Simulation summary

Formula	Symmetry	Case	Method	Remark	Calculated bandgap [eV]
VNi5	No. 65	-	HSE06	-	0.00
SrNiCu2Ga4	No. 166	-	LDA	-	0.00
Ba2CuP2O8	No. 12	(001) slab, t_film = 19.8 Å	HISS	not the ground state	4.68
CaInF6	-	(001) film, about 13 Å thick	SG4	-	0.00
MoRh2Ni	No. 38	-	HSE12	-	0.00
Hf3Cr3As2P	No. 174	-	HSE03	-	0.00
HgSbTeI	Cm	(010) surface, 8.5 Å film	HISS	-	1.79
Co2Ni	I41/amd	(101) surface, 10.3 Å film	PBEsol	-	0.00
HfGeSe	No. 129	(100) slab, t_film = 7.4 Å	HSEsol+SOC	-	0.17
diyttrium triselenide	No. 70	(001) slab, t_film = 18.1 Å	HISS	-	2.69
HfVMnSi2	No. 12	-	HSE06	-	0.00
Pt4CuGa	No. 12	-	r2SCAN+SOC	-	0.00
ZrS2IBr	P-1	sheet, 2 layers	LDA	-	1.29
Ba4SbTe2Br	No. 139	-	SCAN	-	0.92
Tl4InI5	-	(010) surface slab, about 10 Å thick, with gold in place of the outermost indium	HSE06	-	1.97
VMo4GeSi2	I4/mcm	(101) surface, 8.6 Å film	BLYP	-	0.00
In4N2PAs	No. 8	-	HSE06	-	0.00
ordered PbS0.4Se0.6	No. 71	(001) slab, t_film = 10.6 Å	r²SCAN	-	0.16
Ag3BrI2	Imm2	(010) surface, 13.5 Å film	HSEsol	-	2.62
MgZn2-type Mg2Eu	-	(10-10) slab, t_film = 10.8 Å	HSE06	-	0.00
CdZn4S3Se2	I-4m2	(100) surface, 7.8 Å film	HSE06	-	2.65
Ca5Au2	No. 15	-	HSE12s	-	0.00
AgCu3	No. 129	-	SG4	-	0.00
In6GaAs2PSb4	Cm	-	HSE06	-	0.18
MoCo5	No. 189	(10-10) slab, t_film = 15.1 Å	HSE06	-	0.00
Zr2MoAu	No. 123	(110) slab, t_film = 4.8 Å	HSE06	-	0.00
IrCo4Al5	No. 123	(101) slab, t_film = 11.2 Å	HSE12s	-	0.00
InNbO4	P2/c	-	HSE06	-	4.82
RbAgH2Br4	No. 23	(010) slab, t_film = 12.1 Å	HISS	-	4.92
Sb2Bi2Se3Te3	No. 8	-	HSE06+D3	-	0.56
Ca5PdAu4	-	(110) film, about 8 Å thick, with Cu for the outermost Au	PBEsol	-	0.00
calcium metagermanate	No. 140	-	r²SCAN	-	2.39